Task: estimate the optB88-vdW//rev-vdW-DF2 result for the splitting of surface-bound CH3CH2I into surface-bound C2H5 and I on the molybdenum (110) surface already carrying 2.3 ethylcyclopentadienyl ligands per square nanometer (1.75 nm² of surface per periodic cell) (remark: not checked against measurements).
Answer: energy of reaction with all species adsorbed separately -1.77 eV

Task: estimate the optB88-vdW//rev-vdW-DF2 result for the surface reaction SiH3Cl* → SiH2Cl* + H* on silicon-terminated Mo3Si(110) precovered with 3.7 N(CH3)2/nm² (1.35 nm² of surface per periodic cell) (remark: not checked against measurements; an adsorbed state may be short-lived; the layer rearranges into a higher form than its reference, and a lower one may exist; the search may have missed a lower arrangement of the layer).
Answer: energy of reaction with all species adsorbed separately 0.20 eV

Q: What does HSE06-D3(BJ)//r2SCAN+rVV10 with a CCSD(T) cluster correction give for the reaction O-Ga(NMe2)2* + NH3 → O-Ga(NH2)(NMe2)* + HNMe2 (co-reactant's ligand exchange; following O-H* + Ga(NMe2)3 → O-Ga(NMe2)2* + HNMe2; the grafted Ga is bonded to one O and one OH of the surface) on SiO2(101) (α-cristobalite, 4.9 single silanols/nm²) (calculated in a cell of 1.63 square nanometers) (remark: not checked against measurements)?
A: The E_rxn (non-interacting reactants to non-interacting products) is 0.58 eV, the energy change on going from infinitely separated reactants to surface-bound products, before any desorb is -0.88 eV and the gaseous product desorption energy is 1.46 eV.

Task: estimate the r2SCAN+rVV10//rev-vdW-DF2 result for the AlClI2* → AlI2* + Cl* step on a η2-CuAl(001) slab with Al/Cu termination, Miller indices referred to axes b < c < a (remark: this method puts whole depositions too far uphill).
Answer: energy of reaction with all species adsorbed separately 0.11 eV

Task: estimate the rev-vdW-DF2 result for the surface step Ir(cyclo[CH2CH2CHCHCH2CHCHCH])(C5H4Me)* → Ir(C5H4Me)* + cyclo[CH2CH2CHCHCH2CHCHCH]* on Ir(100) (remark: this method puts whole depositions too far uphill; an adsorbate's ring lies on the surface, and has nearly left its metal; close to its periodic image, so may depend on the cell's size).
Answer: energy of reaction with all species adsorbed separately -0.85 eV

Task: estimate the RPBE//rev-vdW-DF2 result for Zr(CH3)F3* + H* → ZrF3* + CH4* on Al-terminated D0₂₃-ZrAl3(110) (remark: this method puts whole depositions too far uphill).
Answer: energy of reaction with all species adsorbed separately -0.03 eV

Task: estimate the r2SCAN+rVV10 result for the reaction In-O + H2 → In-H + H-O of one molecule with one In-O bond in amorphous InGaZnO4 (at one 2.09 Å bond picked for a low transition state, with the attacked In bonded to 5 O, and the leaving O to 1 Zn and 2 In at angles of 93° and 132° to the bond) (remark: this method missed its lab check on reaction energies; a learned potential made the glass; other bonds change too; the search is unsure in glasses with a metal; reducing the cations instead may be far more favourable; includes a lasting rearrangement of the glass).
Answer: ΔE_rxn (vs. free molecule + empty glass, negative = favourable) 0.10 eV

Task: estimate the HSE06-D3(BJ)//r2SCAN+rVV10 result for the etch step HCl(g) → Cl (on 1 Si) + H (on 1 N) (HCl splitting its H-Cl bond, starting over Si and N) on unpassivated β-Si3N4 (10-10) surface (computational cell spanning 1.32 nm² in the surface plane) (remark: not checked against measurements).
Answer: reaction energy ΔEr (product relative to isolated reactants) -4.24 eV

Task: estimate the r2SCAN+rVV10 result for the reaction SiCl3* → SiCl2* + Cl* (decomposition of an adsorbed fragment; the group's Cl moves to a surface Ge atom that is bonded to its site, and its Si atom bonds to a surface Ge atom that is bonded to its site) at neighbouring atoms of two dimers in one row (Ge-SiCl3 and Ge-Cl) on clean Ge(001)-(2×1) apart from the reaction site (cell cross-section 2.56 nm² parallel to the surface) (remark: not checked against measurements; a state with two lone dangling bonds may have a lower, spin-polarized form).
Answer: reaction energy ΔE 0.40 eV

Task: estimate the r2SCAN+rVV10//rev-vdW-DF2 result for Hf(NH)F4(a) → Hf(NH)F3(a) + F(a) on HfN(100)-Hf/N (remark: this method puts whole depositions too far uphill).
Answer: energy of reaction with all species adsorbed separately 0.47 eV

Q: What does RPBE//rev-vdW-DF2 give for the reaction RuCl2* → RuCl* + Cl* on Ru/Si-terminated CsCl-type RuSi(110) precovered with 14.4 Si per nm² (0.97 nm² of surface per periodic cell) (remark: this method puts whole depositions too far uphill; the surface itself rearranges; an adsorbed state may be short-lived)?
A: The energy of reaction with all species adsorbed separately is -0.46 eV.

Task: estimate the RPBE//rev-vdW-DF2 result for CHCHCHCCH(ads) → CHCCH(ads) + C2H2(ads) on mixed-terminated (Co/Si) CoSi2(110) (remark: not checked against measurements).
Answer: energy of reaction with all species adsorbed separately 0.64 eV

Q: What does optB88-vdW//rev-vdW-DF2 give for the reaction Al(N(CH3)2)(EtCp)* → Al(EtCp)* + N(CH3)2* on Al-terminated Ni2Al3(10-11) (remark: this method puts whole depositions too far uphill)?
A: The energy of reaction with all species adsorbed separately is 0.00 eV.

Q: What does rev-vdW-DF2 on r2SCAN+rVV10 geometries give for the reaction As-As + HCl → As-Cl + H-As of one molecule with one As-As bond in As2Se3 in non-crystalline form (representative 2.5 Å As–As bond, attacked As with 2 Se + 1 As neighbours, leaving As with 2 Se + 1 As at 89° and 101° to the bond) (remark: the same calculation in r2SCAN+rVV10 missed its lab check on reaction energies; a learned potential made the glass)?
A: The ΔE_rxn (vs. free molecule + empty glass, negative = favourable) is 0.23 eV.

Task: estimate the optB88-vdW//rev-vdW-DF2 result for the reaction CH3OH* → CH2OH* + H* on Ru(0001) precovered with 1.9 (MeCp) per nm² (1.59 nm² cell) (remark: not checked against measurements).
Answer: energy of reaction with all species adsorbed separately -0.25 eV

Task: estimate the optB88-vdW//rev-vdW-DF2 result for MoOCl* dissociation to MoO* and Cl* on Mo/Si-terminated t-MoSi2(110) (remark: this method puts whole depositions too far uphill).
Answer: energy of reaction with all species adsorbed separately 1.23 eV